Simulation summary

According to PBE, InBP2 in R3m has a calculated bandgap of 0.0 eV.